Computed values

InAu2Zr3 (P4/mmm) by PET-OMAD-S (machine-learned potential) -> softest optical mode frequency at q = 0 (negative if unstable) 57.45 1/cm